Ca12Bi4PN3 [Im-3m] | r2SCAN+rVV10 | distance to the convex hull 30 meV/atom | atomisation energy per atom 3.95 eV atom⁻¹ | ρ_calc 4.64 g cm⁻³ | formation enthalpy with spin-orbit coupling -1.199 eV atom⁻¹
Ga1 In1 S3 Te1 Zn1 [P1] | r2SCAN+rVV10 | elastic shear modulus 22.7 GPa | modulus of elasticity in tension 58.2 GPa | Poisson's coefficient ν 0.28 | ρ_calc 4.54 g cm⁻³ | bulk modulus of elasticity 43.2 GPa | universal anisotropy factor A_U 1.4
Rb2SnS3 [P-1] | r2SCAN+rVV10 | formation energy per atom -1.12 eV atom⁻¹
H2 I4 Nd1 Tb1 [P-6m2] | r2SCAN+rVV10 | average QTAIM atomic volume of Nd 18.7 Å^3 | average QTAIM atomic volume of Tb 16.5 Å^3 | average QTAIM atomic volume of H 8.4 Å^3 | average QTAIM atomic volume of I 42.0 Å^3
SrAg6As2 [P4/mmm] | r²SCAN (remark: metallic, and in good metals electrons carry most of the heat) | Pugh's ductility index (B/G) 3.19 | P-wave velocity V_P 3.57 km s⁻¹ | shear-wave speed c_s 1.68 km s⁻¹ | mean sound speed 1.89 km s⁻¹ | Debye temperature 207 K | minimum lattice thermal conductivity 0.52 W/m-K
Au1 Cu5 Zn4 [P4/mmm] | r²SCAN | reflectance (λ = 450 nm) 44 % | reflectance (λ = 550 nm) 79 % | reflectance (λ = 633 nm) 91 % | reflectance (λ = 650 nm) 92 %
Cu3 Ga8 Lu3 [Immm] | r²SCAN | ε_1 at 633 nm 2.9 | imaginary part of the dielectric function at 633 nm 33
La1 N6 Zr4 [Cmcm] | r²SCAN | V_zz(La) 9.22 ×10²¹ V/m² | asymmetry parameter of the electric field gradient at La 0.40 | magnitude of e²qQ/h at the La site 45.9 MHz | highest ν_NQR(La) 9.68 MHz